Simulation summary

ZrRuRhGa in F-43m by LDA → density of states within about 0.2 eV of the Fermi energy 0.099 states/eV per atom
CrSbF6 in R-3 by PBEsol (remark: doubtful: two programs disagree under PBEsol) → atomic volume 15 Å^3/atom
TlKRb2Br4 in P2/m by r2SCAN → calculated band gap Eg 4.2 eV
Zn2AgAu3 in P4/mmm by HISS → density of states within about 0.4 eV of the Fermi energy 0.210 states/eV per atom
Ni4PdPt in F-43m by HISS → atomic volume 12 Å^3/atom
Bi2S2Se in R-3m by r²SCAN+D3(BJ) → harmonic mean of the directional hole effective masses 0.714 m₀
Mg3Cd2S2Te3 in R3m, under biaxial strain of +2% in the (0001) plane by r2SCAN → atomic volume 31 Å^3/atom
B5N4As in I-4, lattice parameters set to B5N4P values by HSE06 → calculated lowest direct band-gap energy E_dir 4.600 eV
Pd2NiO4 in Cmmm by SevenNet-0 (machine-learned potential) (remark: doubtful: the cell and its end members may not have kept one structure) → formation energy referenced to the Cmmm phases of Ni3O4 and Pd3O4 8.231 meV/atom
Cu3IrPt2 in P4/mmm by PBEsol → enthalpy of formation 0.0 eV/atom
AlBAs2 in R3m by r2SCAN → lattice constant a 3.695 Å, c 18.57 Å, density 4.257 g cm⁻³, ⟨dNN⟩ 2.185 Å, min. As–1NN distance 2.077 Å, longest center-to-vertex distance in the As coordination polyhedron 2.461 Å
PbSi2CGe2 in P3m1, +1% biaxial strain in the (11-20) plane by WC → density of states within about 0.2 eV of the Fermi energy 0.063 states/eV per atom, strain energy 2.235 meV/atom, direction-averaged in-plane stress σip (positive for tension) 1.667 GPa
2H-carborundum, -3% uniaxial deformation along [0001] by SevenNet-0 (machine-learned potential) → strain energy 11.07 meV/atom, uniaxial stress σ (positive in tension) -11.23 GPa
Ga7P5Sb2 in R3m by PET-OMat-S (machine-learned potential) → polycrystalline shear modulus in the Voigt-Reuss-Hill approximation 36.96 GPa, VRH Young's modulus 92.39 GPa, elastic stiffness constant C11 113.9 GPa, elastic stiffness constant C12 34.95 GPa, elastic stiffness constant C13 31.23 GPa, elastic stiffness constant C33 132.0 GPa
CdPb3SSeTe2 in Cm by vdW-DF2 → enthalpy of formation -0.5 eV/atom
diniobium pentoxide in C2/m by PBEsol (remark: without LO-TO splitting) → ω_max(Γ) 950 1/cm [observed: highest zone-centre phonon = 995 cm⁻¹ (N, 298 K)]